revPBE gives Cu$_{2}$NiRu [P4/mmm] (under 6 GPa pressure) a theoretical band gap of 0.0 eV.
r²SCAN predicts that Ag2InSbO5 [P4mm] has a theoretical band gap of 0.0 eV.